Within HSE06, VAlCl4I2 in C2/m is found to have a computed band gap of 2.32 eV. Within HSE06, RuW2 in I4/mmm is found to have a computed band gap of 0.00 eV. Within HSE06, Al4PAsSb2 in Cm is found to have a computed band gap of 1.50 eV. Within HSE06, MgMo3 in Pm-3n is found to have a computed band gap of 0.00 eV. AlZn2Au8 in C2/m (-3% biaxial strain in the (100) plane, other dimensions held) was studied in PBEsol, where its computed band gap equals 0.00 eV. Within HSE06, MoSnS2Se2 in C2/m is found to have a computed band gap of 0.00 eV. PtAgB in P-3m1 was studied in r2SCAN+D3(BJ)-ATM+SOC, where its computed band gap equals 0.00 eV. rock-salt InAs in Fm-3m (on the lattice of InP) was studied in HSE06, where its computed band gap equals 0.00 eV. Experimentally, unstrained InAs (phase not stated) has a band gap of 0.36 eV (direct, approximate value). Within HSE06, TiHfCa2O6 in I4/m (at 3 GPa) is found to have a computed band gap of 4.66 eV. Within r²SCAN, RuFe7 in Fm-3m is found to have a computed band gap of 0.00 eV. Within evGW0@r2SCAN, Ba2Bi2O7 in C2/m (-2.4% biaxial strain in the (010) plane) is found to have a computed band gap of 3.25 eV. C6Cl4O2 in P21/c (+1.5% biaxial strain in the (001) plane, other dimensions held) was studied in DSH, where its computed band gap equals 4.49 eV. Li2Pb2STeF2 in P4mm (on the lattice of Ba2Li2STeF2) was studied in B3LYP, where its computed band gap equals 1.96 eV. Within HSEsol, C8H6N2O2Te4 in P-1 (-1% biaxial strain in the (010) plane) is found to have a computed band gap of 0.00 eV. Within HSE06, CoSr2O2ClI in I4mm (remark: doubtful) is found to have a computed band gap of 1.78 eV. Hg4CdSe3STe in C2221 (+1% biaxial strain in the (010) plane) was studied in vdW-DF3-opt1, where its computed band gap equals 0.00 eV. Within PBEsol+D3(BJ), C18H16N2O4 in P-1 (at 4.5 GPa) is found to have a computed band gap of 2.23 eV. Within OFR2, CuAuBa2As2 in P-6m2 (at 8 GPa) is found to have a computed band gap of 0.00 eV. Within HSE06, Zn2MgTe3 in Cc is found to have a computed band gap of 2.48 eV. Within r²SCAN, ZnHg2MgTe4 in P-4m2 is found to have a computed band gap of 0.74 eV. 5H-VBaO3 was studied in HSE06, where its computed band gap equals 0.00 eV. Within evGW0@r2SCAN, Co8P8Te5Se3 in P1 (-1% biaxial strain in the (001) plane) is found to have a computed band gap of 1.15 eV. Mg2Pb5Se2Te5 in R3m (+0.5% biaxial strain in the (0001) plane) was studied in HSE06, where its computed band gap equals 0.90 eV. Pb3Ag7 in C2/m (at 2.5 GPa) was studied in PBEsol, where its computed band gap equals 0.00 eV.